The 121Sb Mössbauer spectrum of Ba2CaPt4Sb3 (space group P-4m2) was studied in r²SCAN+rVV10, where its average Mössbauer isomer shift (IS) referenced to InSb equals 1.48 mm/s.
Within r²SCAN+rVV10, the 121Sb Mössbauer spectrum of Ag2YLaSb4 (space group P4mm, No. 99) is found to have an average Mössbauer isomer shift (IS) referenced to InSb of -0.05 mm/s.
The 121Sb Mössbauer spectrum of Ba2Ag4SnSb3 (space group P-4m2) was studied in r²SCAN+rVV10, where its average Mössbauer isomer shift (IS) referenced to InSb equals 0.49 mm/s.
The 121Sb Mössbauer spectrum of Pd4TiHf2Sb4 (space group I-42m, No. 121) was studied in DFT-r2SCAN, where its average Mössbauer isomer shift (IS) referenced to InSb equals 1.79 mm/s.